{"compound": "Sr2CaSe3", "space_group": "P-3m1, No. 164", "method": "r²SCAN+rVV10", "⟨V_Bader⟩(Sr) [Å^3]": 19.2, "⟨V_Bader⟩(Ca) [Å^3]": 14.2, "⟨V_Bader⟩(Se) [Å^3]": 40.1}
{"compound": "Pd2PtBi2", "space_group": "R-3m, No. 166", "method": "r2SCAN", "Pd-site V_zz [×10²¹ V/m²]": -5.26, "asymmetry parameter η of the Pd EFG tensor": 0.00, "Pd quadrupolar coupling magnitude [MHz]": 83.9, "highest ν_NQR(Pd) [MHz]": 25.2, "Bi-site V_zz [×10²¹ V/m²]": 5.06, "asymmetry parameter η of the Bi EFG tensor": 0.00}
{"compound": "Sc2IrAl", "space_group": "P4/mmm, No. 123", "method": "r2SCAN", "average partial charge on scandium by Bader partitioning [e]": 1.50, "average partial charge on iridium by Bader partitioning [e]": -2.07, "average partial charge on aluminum by Bader partitioning [e]": -0.94}
{"compound": "Rb2LiTiSb2", "space_group": "Ibam", "method": "r²SCAN+rVV10", "m_e* [m_e]": 1.50}
{"compound": "K2LiLuAs2", "space_group": "Ibam, No. 72", "method": "r²SCAN+rVV10", "first-neighbor distance r(Lu–As) [angstrom]": 2.74, "first-neighbor distance r(Li–As) [angstrom]": 2.80, "first-neighbor distance r(K–As) [angstrom]": 3.36}
{"compound": "C8H8Cl3N3O4S2", "space_group": "P-1, No. 2", "method": "r²SCAN+rVV10", "ΔH_f [eV atom⁻¹]": -0.33}
{"compound": "La2Rh2Ga", "space_group": "Cmce, No. 64", "method": "r2SCAN", "⟨V_Bader⟩(La) [Å^3]": 22.4, "⟨V_Bader⟩(Rh) [Å^3]": 23.1, "⟨V_Bader⟩(Ga) [Å^3]": 19.1}
{"compound": "Y3Zn2In9", "space_group": "Immm", "method": "r2SCAN", "volume-normalised absorption cross-section of a small spherical particle in water over 400–700 nm [μm²/μm³]": 11, "volume-normalised absorption cross-section of a small spherical particle in water over 700–1350 nm [μm²/μm³]": 3.3}